{"compound": "α-cristobalite SiO2(101) with 4.9 single silanols per nm²", "system": "band of the Si-O stretch of OH bonded to Si (mixed with the motion of the slab's own bonds; 3 modes per cell) at the reacting site after the step Y-O-H* + HfCl4 → Y-O-HfCl3* + HCl (earlier: YCp3 binds at O-H and loses Cp as CpH, then H2O replaces the grafted group's Cp with OH, releasing CpH (twice)), 1.6 nm² cell", "method": "DFT-PBEsol", "remark": "another conformer than in r2SCAN+rVV10; one OH had gained or lost an atom beforehand, which the equation doesn't show; the product may have lower forms", "d_avg of the bonds involved in the stretching mode [angstrom]": 1.637}
{"compound": "HfO2(-111) (monoclinic, hydroxylated, terminal OH 2.3/nm², bridging OH 2.3/nm²)", "system": "band of the O-H stretch of OH bonded to Hf and Zr (one mode per cell) at the reacting site after the step O-H* + ZrCl4 → O-ZrCl3* + HCl, 1.3 nm² cell", "method": "rev-vdW-DF2", "remark": "the product may have lower forms", "d_avg of the bonds involved in the stretching mode [angstrom]": 0.974}